First-principles data

Ag₃BO₃ (space group R32) by hybrid DFT (HSE06) -> calculated band gap 0.00 eV
Na₂TlSbSe₃ (space group P2₁3) by hybrid DFT (HSE06) -> calculated band gap 2.01 eV
Ca2Pt2Cd (space group Immm) by DFT (r2SCAN) -> calculated band gap 0.00 eV
SnGeTe₂ (space group P4/mmm) by hybrid DFT (HSE06) -> calculated band gap 0.00 eV
KHf₂(AsO₄)₃ (space group R-3c) by hybrid DFT (HSE06) -> calculated band gap 6.31 eV
CsTl2TaSe4 (space group I-42m) by r2SCAN+rVV10 -> calculated band gap 2.62 eV
Y₃Cl₇ (space group P3m1), start: r²SCAN by GW (G₀W₀@r2SCAN) -> calculated band gap 2.47 eV
BaSb2Se2S2 (space group P-1) by hybrid DFT (HSE06) -> calculated band gap 0.81 eV
CsHgCl₃ (space group Pmm2) by hybrid DFT (HSE06) -> calculated band gap 3.14 eV
Sr₄Zr₃(CN₂)₁₀ (space group P222₁) by hybrid DFT (HSE06) -> calculated band gap 3.81 eV
Ir₂FeAl (space group Fm-3m) by DFT (r2SCAN) -> calculated band gap 0.00 eV
NaBr₃ (space group R-3m) by DD-r2SCANH with spin-orbit coupling -> calculated band gap 3.48 eV
Sr3Ga2Se6 (space group C2/c) by DD-r2SCANH with spin-orbit coupling -> calculated band gap 3.61 eV
Ba₃Ir₂H₁₂ (space group P-3m1) by hybrid DFT (HSE06) -> calculated band gap 4.38 eV
Be₂BrF₃ (space group Ima2) by hybrid DFT (HSE06) -> calculated band gap 6.89 eV
Dy₃Hg₃Sn₂ (space group Cmcm) by DFT (r2SCAN) (remark: 4f levels left out) -> calculated band gap 0.00 eV